r²SCAN gives Ba₂PdF₆ in Cmce an electron band mass of 25.00 m0.
r2SCAN+U+rVV10 predicts that MoSe₂Cl₁₂ in Fdd2 has an electron band mass of 20.00 m0.